| crystal | symmetry | functional | refractive index in the long-wavelength limit | electronic dielectric constant | optical constant n at 589 nm | Δn(λ → ∞) | birefringence at 589 nm | direct-transition absorption onset at α = 1 × 10⁴ cm⁻¹ [eV] |
|---|---|---|---|---|---|---|---|---|
| triclinic RbLi2OsCl8 | P-1, #2 | r2SCAN+rVV10 shifted to the HSE06 gap | 2.11 | 4.45 | 2.29 | 0.099 | 1.045 | 1.65 |